LiIrBi2O6 [R3], neutral O vacancy (next to 1 Ir), 30-atom cell by r²SCAN-L => DOS within ~0.4 eV of E_F 0.447 states/eV per atom
CoPTe [P213] by DFT-LDA => direction-averaged hole mass m_h (harmonic mean) 0.366 m_0
Sr2CaInN [P4/mmm, #123], La_Sr, 1 in 16 by HSE06 hybrid DFT => DOS within ~0.4 eV of E_F 0.633 states/eV per atom
MgPb3S2SeTe [I4mm] by r2SCAN meta-GGA => volume 28 Å^3/atom
B4P2AsSb [Cm, #8] by PET-MAD-S 1.6 (machine-learned potential) => volume 14 Å^3/atom
NbCuSe2 [P6_3mc, #186] by HSE06 hybrid DFT (remark: doubtful) => computed band gap 0.3 eV
La3Rh2In3 [P31m, #157], neutral La_In, 24-atom cell, from the pure elements by PET-OMAD-S (machine-learned potential) => energy of formation 0.1 eV
Fe5Pt3 [Cmmm, #65], neutral V_Fe (site 3 of 3), 32-atom cell by r2SCAN meta-GGA => mean outward NN displacement Δr around the defect -0.040 Å, maximum host-atom displacement Δr_max 0.125 Å
L12 Pd3Sn, Pb_Sn, 1 in 8 by HSE06 hybrid DFT => energy of substitution 0.8 eV
barium bismuth oxyborate (BaBiBO4) [C2/m, #12], neutral O_i, 42-atom cell, from the pure elements by SCAN (remark: doubtful: it includes the strain energy of another functional's geometry) => energy of formation 0.5 eV
Ba4Si5Ge3 [R3] by DFT-LDA (remark: doubtful: it includes the strain energy of another functional's geometry) => alloy formation enthalpy from the P4332 parent compounds BaSi2 and BaGe2 9.02 meV/atom
ordered Cs0.25Rb0.75Se3 [P1, #1] by r2SCAN meta-GGA => formation enthalpy -0.6 eV atom⁻¹
Nb8Mo, (110) film, about 14 Å thick, with Ti for the outermost Nb by HSE06 hybrid DFT => computed band gap 0.0 eV
Hf2ZrNbS8 [P3m1, #156], Br_S (site 1 of 8), 1 in 32 by TM => DOS within ~0.4 eV of E_F 0.308 states/eV per atom
Sc2AuAg3 [P4mm, #99], In_Au, 1 in 4 by GGA-PBEsol (remark: doubtful) => energy of substitution 0.8 eV
silicon dioxide (SiO2) [I4_1/amd, #141] by rev-vdW-DF2 => computed band gap 6.2 eV [expt.: SiO2 (α-quartz, P3121): band gap = 8.9 eV]